Simulation summary

compound, symmetry, system, functional, remark, result, lab value
CuInGeO4, Cc, "Ga(Ge) center, 1 in 4", MGGAC, -, total spin moment ms of the cell 0.995 μ_B; maximum atom-resolved spin moment 0.341 μ_B, -
zirconium platinum germanide ZrPtGe, Pnma, "(001)-oriented surface, 15.3 Å film", HSE06 hybrid DFT, doubtful: it includes the strain energy of another functional's geometry, surface energy per unit area 2.39 J/m², -
ordered HfZr0.5Ti0.5N, Amm2, "(010)-oriented surface, 7.5 Å film", r2SCAN meta-GGA, -, calculated band gap 0.00 eV, -
intermetallic ScAuSn, -, "thin (10-10)-oriented layer, about 8 Å thick (on the ordered crystal's own axes)", DFT (PBEsol), -, vacuum work function 4.59 eV, -
intermetallic FeNi6, I4/mmm, "(100)-oriented surface, 6.1 Å film", DFT (PBEsol), -, DOS within ~0.2 eV of EF 1.426 states/eV per atom; spin polarization near EF -77.69 %; maximum atom-resolved spin moment 2.914 μ_B, -
lead oxide Pb2O3, P21/c, "(001)-oriented surface, 14.4 Å film", HSE06 hybrid DFT, -, valence band maximum below the vacuum level 6.18 eV, -
ordered In0.375Ga0.625P, Cm, "In(Ga)^{0} center (site 5 of 5), 48-atom cell, from the pure elements", optB88-vdW, doubtful: it includes the strain energy of another functional's geometry, E_form 0.58 eV, -
stannite Cu2ZnGeS4, I-42m, -, HSE06 hybrid DFT, -, calculated maximum bandgap in the neighbourhood of the Fermi energy 1.697 eV; calculated energy of the lowest unoccupied state relative to the highest occupied state 1.697 eV, "band gap 2.25 eV (stannite, 300 K, direct)"
strontium mercury oxide SrHgO2, R-3m, "Ag(Hg) center, 1 in 7", MS1, -, total spin moment ms of the cell 1 μ_B; maximum atom-resolved spin moment 0.296 μ_B, -
Ti2As, -, "(001) film, about 14 Å thick, with Nb for the outermost Ti", DFT (PBEsol), -, DOS within ~0.2 eV of EF 0.639 states/eV per atom, -
cesium rhodium nickel sulfide Cs2Rh2NiS4, -, "thin (110)-oriented layer, about 8 Å thick (on the ordered crystal's own axes)", r2SCAN meta-GGA, -, vacuum work function 3.64 eV, -
intermetallic La6Co2Pd, P-31m, "(11-20)-oriented surface, 10.4 Å film", r2SCAN meta-GGA, -, vacuum work function 2.57 eV, -
niobium gallium carbide Nb2GaC, R3m, "V(Ga)^{0} center, 28-atom cell, from the pure elements", PET-OMat-S (machine-learned potential), -, E_form 2.58 eV, -
scandium platinum aluminum germanide Sc2Pt4AlGe, Amm2, "(010)-oriented surface, 7.0 Å film", HSE06 hybrid DFT, -, vacuum work function 3.92 eV, -
intermetallic In8Sn3, C2/m, "(100)-oriented surface, 5.1 Å film", GAM, doubtful: it includes the strain energy of another functional's geometry, surface energy per unit area 0.39 J/m², -
francium sodium lithium phosphide FrNaLiP, Pmn21, -, HSE06 hybrid DFT, -, excess enthalpy over a mechanical mixture of Pmmn FrNa2P and Pmmn FrLi2P 52.06 meV atom⁻¹, -
2H-SnS2, P-3m1, "Bi substituting for Sn, 1 in 9", optB88-vdW, doubtful: it includes the strain energy of another functional's geometry, energy of substitution 1.15 eV, -
Ir4Rh2Co2Al7Ga, Cm, middle pair, HSE06 hybrid DFT, doubtful, DOS within ~0.4 eV of EF 0.265 states/eV per atom, -
intermetallic Co2CuAl2, Fmmm, -, PBEsol+DMFT, -, maximum dynamically screened moment of a d shell in the paramagnetic state 0.558 μ_B; highest instantaneous on-site magnetic moment of the d electrons 1.462 μ_B; quasiparticle mass enhancement 2.071, -
CaLaInSn, F-43m, "neutral Ca-on-Sn antisite, 32-atom cell, from the pure elements", HSE06 hybrid DFT, doubtful: it includes the strain energy of another functional's geometry, E_form 0.54 eV, -
intermetallic La6Al7, R-3m, -, DFT (PBEsol), -, DOS within ~0.4 eV of EF 0.727 states/eV per atom; Voigt–Reuss–Hill shear modulus 33.57 GPa; aggregate Young's modulus Y (VRH) 84.61 GPa; elastic stiffness constant C11 109.4 GPa; elastic stiffness constant C12 37.00 GPa; elastic stiffness constant C13 29.78 GPa, -
TiAgCuAl, P4mm, "(110) surface, 8.0 Å film", DFT (PBEsol), -, vacuum work function 4.17 eV, -
barium rhodium germanide BaRh2Ge2, I4/mmm, "(101)-oriented surface, 7.9 Å film", DFT-LDA, -, DOS within ~0.2 eV of EF 0.702 states/eV per atom, -
Ca5MnP4, Cm, "(010) surface, 6.1 Å film", HSE12s, not the ground state, calculated band gap 0.00 eV, -
intermetallic NbRh, P4/mmm, "Re(Nb) center, 1 in 16", r2SCAN meta-GGA, -, DOS within ~0.4 eV of EF 0.754 states/eV per atom, -
Hf2Zr3C2N3, I4/mmm, "(110)-oriented surface, 6.9 Å film", PET-OMat-S (machine-learned potential), -, surface energy per unit area 1.38 J/m², -
zirconium titanium germanide Zr2Ti3Ge4, P21/c, -, HISS, -, calculated band gap 0.00 eV, -
intermetallic AuAg7, Fm-3m, -, HSE06 hybrid DFT, -, DOS within ~0.4 eV of EF 0.237 states/eV per atom, -
copper chromium sulfide Cu2CrS4, P-42m, -, rVV10, -, formation energy from the elements -0.48 eV per atom, -
In3Ga2As4Sb, Cm, "(010) surface, 8.5 Å film", r2SCAN meta-GGA, -, valence band maximum below the vacuum level 5.11 eV, -
ordered Cs0.6Rb0.4I, C2/m, "(100)-oriented surface, 15.3 Å film", r²SCAN+rVV10+SOC, doubtful: it includes the strain energy of another functional's geometry, surface energy per unit area 0.28 J/m², -
WTiSi3C5, P3m1, "N substituting for C (next to 1 Si and 3 Ti), 1 in 20", rev-vdW-DF2, doubtful: it includes the strain energy of another functional's geometry, energy of substitution -2.74 eV, -